First-principles data

[HSE06] TaNiSi [#189], point defect v_{Ni}[0], 27-atom cell: near-Fermi-level density of states (DOS, window half-width ≈ 0.4 eV) = 0.383 states/eV per atom
[r²SCAN] Fe3Pt [#166], point defect Ag_{Pt}, 1 in 8: cell parameter a = 8.340 Å, unit cell dimension c = 2.610 Å, average distance from the dopant site to its 8 nearest neighbors = 2.587 Å, change in average atomic volume = 0.259 %
[HSE06] orthorhombic GdVO3, (100) slab, 5.6 Å film (remark: not the ground state; doubtful): conduction band minimum below the vacuum level = 2.2 eV
[MACE-MPA-0 (machine-learned potential)] TaNbW4 [#164] (remark: without LO-TO splitting): highest optical phonon frequency at Γ = 248 cm^-1